Computed values

| crystal | symmetry | case | method | remark | result | measured |
|---|---|---|---|---|---|---|
| Ta2AuAl | I4/mmm | - | DFT (PBEsol) | - | elastic stiffness constant C13 140.4 GPa; elastic stiffness constant C33 289.0 GPa; elastic stiffness constant C44 118.4 GPa; polarization-averaged intraband plasma energy 5.350 eV; basal-plane Drude plasma energy ħω_p 5.934 eV; direction-averaged ρλ 11.61 10⁻¹⁶ Ω m² | - |
| triclinic AlSeCl₇ | P1 | under an applied pressure of 4 GPa | rVV10 | - | calculated VBM–CBM gap 2.60 eV | - |
| SrSbS2Cl | C2/m | - | PET-MAD-S 1.6 (machine-learned potential) | - | V/N 29.3 Å^3/atom | - |
| orthorhombic Si₃Ge₂C | Imm2 | - | r2SCAN meta-GGA | - | mean nearest-neighbor distance d_NN(Ge) 2.343 Å | - |
| RuIrNiAl3 | P3m1 | on the lattice of RuCoNiAl3 | DFT (PBEsol) | - | phonon-limited basal-plane resistivity at room temperature 7.453 uOhm cm; phonon contribution to the c-axis resistivity at room temperature 7.011 uOhm cm; dimensionless electron–phonon coupling λ_el-ph 0.194; electron MFP at room temperature 30.96 nm | - |
| tetragonal PdMo₄Si₅ | P4/mmm | - | r2SCAN meta-GGA | - | E_form -0.12 eV/atom | - |
| rhombohedral Hf₃P₄ | R-3m | in the Th₃P₄ lattice | DFT (PBEsol) | - | calculated VBM–CBM gap 0.00 eV | - |
| trigonal ordered Zr₀.₅Ti₀.₅S₂ | P-3m1 | (0001)-plane biaxial strain: -2.25%, cell clamped out of plane | PBEsol0 | - | calculated VBM–CBM gap 1.51 eV | - |
| tetragonal AgK₂CsO₂ | I4/mmm | - | HSE06 hybrid DFT | - | calculated min. direct gap 2.936 eV; m_h* (harmonic average over directions) 2.253 mₑ | - |
| rhombohedral SnNa₂TeO₆ | R3 | uniaxial strain ∥ [0001]: -1% | DFT (PBEsol) | - | lowest zone-centre optic mode frequency (negative when imaginary) 139.6 cm-1; orientationally averaged electronic relative permittivity ε_r,∞ 3.366; long-wavelength index of refraction (isotropic average) 1.835; extraordinary minus ordinary refractive index -0.228 | - |
| CsCl-type barium telluride | - | - | r2SCANh | - | calculated min. direct gap 1.922 eV | - |
| tetragonal CuHfSc₂ | P4/mmm | - | r2SCAN meta-GGA | - | phonon-limited basal-plane resistivity at room temperature 42.16 uOhm cm; phonon contribution to the c-axis resistivity at room temperature 75.76 uOhm cm; dimensionless electron–phonon coupling λ_el-ph 0.605; electron MFP at room temperature 2.671 nm | - |
| diamond (carbon) | - | under +3.38% shear between [001] and [110] | DFT-LDA | - | calculated min. direct gap 5.057 eV | unstrained C (diamond, Fd-3m): smallest direct gap = 7.3 eV |
| rhombohedral Sc₂CuO | R3m | - | WC | - | DOS within ~0.2 eV of E_F 0.760 states/eV per atom; average v_F 2.308 10⁵ m/s | - |
| θ-dinickel silicide | P6₃/mmc | - | DFT (PBEsol) | - | lowest zone-centre optic mode frequency (negative when imaginary) 122.2 cm-1 | - |
| cubic Cu₃V | Pm-3m | in the VIr₃ lattice | r2SCAN+SOC | - | DOS within ~0.2 eV of E_F 0.553 states/eV per atom; largest on-site spin moment 2.450 μ_B; magnitude of the largest atomic orbital magnetic moment 0.015 μ_B | - |
| rhombohedral perovskite CuLaO₃ | - | uniaxial strain ∥ [11-20]: +2.4% | r2SCAN meta-GGA | doubtful: two programs disagree under PBEsol | cell parameter along the c axis 13.18 Å; maximum first-shell bond length around lanthanum 2.880 Å | unstrained CuLaO3 (trigonal, R-3c): a = 5.499, c = 13.217 Å |
| rhombohedral CuIr | R-3m | - | HSE06 hybrid DFT | - | E_form 0.13 eV/atom | - |
| tetragonal SnCu₂Au₂ | I4mm | - | MACE-MPA-0 (machine-learned potential) | - | elastic stiffness constant C44 23.93 GPa; ν_VRH 0.445 | - |
| monoclinic Ni₇CoTi₄ | P2/m | - | PBEsol+SOC | doubtful: it includes the strain energy of another functional's geometry | formation energy referenced to the Fd-3m phases of TiCo₂ and TiNi₂ -0.569 meV/atom | - |
| orthorhombic SnZn₂CuSr | Imm2 | - | PET-MAD-S 1.6 (machine-learned potential) | - | incompressibility 55 GPa | - |
| tetragonal Pt₂TaMg | P4/mmm | - | HSE06 hybrid DFT | without LO-TO splitting | ω_max(Γ) 292 cm-1 | - |
| triclinic Cu₂BaGeS₃Se | P1 | (100)-plane biaxial strain: +2%, cell clamped out of plane | PET-OMat-S (machine-learned potential) | doubtful: the cells may differ in a second way, such as a distortion that only some of them made, so their differences needn't come from the stated change; without LO-TO splitting | ω_max(Γ) 349 cm-1 | - |
| rhombohedral CdK₂Cs₂P₂ | R-3m | - | r2SCAN meta-GGA | without LO-TO splitting | ω_max(Γ) 345 cm-1 | - |